DFT results

Q: What does r²SCAN give for HgZnSi2As4 (I-4)?
A: The ρ_calc is 5.68 g cm⁻³, the energy relative to competing phases is 28 meV atom⁻¹ and the cohesive energy (E_coh) is 3.00 eV atom⁻¹.

Q: What does HSE06+D3 give for rhombohedral moly disulfide?
A: The calculated E_g is 1.2 eV.

Task: estimate the derived from HSE06, and from the study of doping limits (r2SCAN, against HSE06's band edges) result for CaMg9Si10As20 (C2).
Answer: separation of the n-type and p-type Fermi-level pinning energies 0.61 eV

Q: What does r2SCAN+rVV10 give for SrBiGe(OH)Se3 (C2/m)?
A: The ρ_calc is 5.64 g cm⁻³, the energy relative to competing phases is 113 meV atom⁻¹ and the cohesive energy (E_coh) is 3.78 eV atom⁻¹.

Q: What does r2SCAN+U give for Li3CuMo2O8 (R3)?
A: The B_0 is 51 GPa.

Task: estimate the r²SCAN result for the (11-20) surface plane of LiNi2Ge2 (P-3m1) (no spin).
Answer: specific surface energy 1.0 J/m^2

Q: What does r2SCAN+U give for Fe2W2MoO12 (P21/c)?
A: The surface oxygen vacancy formation energy is 3.60 eV.

Q: What does r²SCAN give for Cu27Se16 (P2)?
A: The ρ_calc is 6.79 g cm⁻³, the energy relative to competing phases is 32 meV atom⁻¹, the cohesive energy (E_coh) is 3.53 eV atom⁻¹ and the total density of states (TDOS) at E_F is 0.59 per eV per atom.

Q: What does r2SCAN+rVV10, without spin-orbit coupling, averaged at 300 K, over all directions give for K3Na(TeO3)2 (P-3)?
A: The average effective mass of holes is 7.48 m_e.

Q: What does r²SCAN give for the (0 1 0) surface plane of La2TiVO6 (P21/c)?
A: The specific surface energy is 1.3 J/m^2.

Task: estimate the r2SCAN+rVV10 result for Hf2AlN MAX phase (face: (0 0 1)).
Answer: (001) surface energy (lowest-energy termination) 2.29 J/m^2 and work function of the most stable (001) termination 4.07 eV

Task: estimate the r²SCAN result for VW4Sb (P4/nmm).
Answer: volume per atom 17 Å3/atom